GGA-PBEsol run on zinc-blende AlP [F-43m], F on P's site, charge +2, F relaxed off the site finished: on-site IFC of F (softest axis) = 2.6 eV/Å², on-site IFC of F (intermediate axis) = 3.6 eV/Å², on-site force constant of F along the stiffest direction = 6.6 eV/Å²
GGA-PBEsol run on α-Al2O3 [R-3c], interstitial F, charge -1 finished: on-site IFC of F (softest axis) = 13.3 eV/Å², on-site IFC of F (intermediate axis) = 13.3 eV/Å², on-site force constant of F along the stiffest direction = 27.5 eV/Å²
r²SCAN run on 4H-CSi, F dopant on a C site, 4H, C(h) site, q = -1, F off-site after relaxation finished: on-site IFC of F (softest axis) = 3.4 eV/Å², on-site IFC of F (intermediate axis) = 6.2 eV/Å², on-site force constant of F along the stiffest direction = 24.9 eV/Å²
HSE run on zincblende BN, F dopant on a N site, charge state q = 0 (remark: from a small supercell, whose images affect the defect strongly; rough, as a distortion around the defect is nearly unstable) finished: on-site IFC of F (softest axis) = 4.3 eV/Å², on-site IFC of F (intermediate axis) = 4.3 eV/Å², on-site force constant of F along the stiffest direction = 7.8 eV/Å²
r²SCAN run on wurtzite GaN [P63mc], F on N's site, neutral, F relaxed off the site, like an interstitial beside a vacancy (remark: rough, as an atom is too loosely held to be harmonic) finished: on-site IFC of F (softest axis) = 2.9 eV/Å², on-site IFC of F (intermediate axis) = 7.0 eV/Å², on-site force constant of F along the stiffest direction = 13.2 eV/Å²
HSE run on monoclinic Ga2O3, F in an interstitial position, charge state -1 finished: on-site IFC of F (softest axis) = 7.5 eV/Å², on-site IFC of F (intermediate axis) = 13.5 eV/Å², on-site force constant of F along the stiffest direction = 15.8 eV/Å²
GGA-PBEsol run on zincblende GeSi, F in an interstitial position, ordered host, defect in charge state -1 finished: on-site IFC of F (softest axis) = 3.4 eV/Å², on-site IFC of F (intermediate axis) = 3.4 eV/Å², on-site force constant of F along the stiffest direction = 4.5 eV/Å²
GGA-PBEsol run on cubic diamond (C), F in an interstitial position, charge-neutral, 1 unpaired spin (remark: from a small supercell, whose images affect the defect strongly; rough, as an atom is too loosely held to be harmonic) finished: on-site IFC of F (softest axis) = 4.6 eV/Å², on-site IFC of F (intermediate axis) = 12.2 eV/Å², on-site force constant of F along the stiffest direction = 70.4 eV/Å²